DFT results

Q: What does PBEsol give for the β-NbNO(001) surface (7.6 Å film)?
A: The EA is 5.25 eV.

Task: estimate the HSE06@PBE result for P substituting for S in a sheet of MoSSe (12.5% P) (remark: doubtful).
Answer: EA 5.32 eV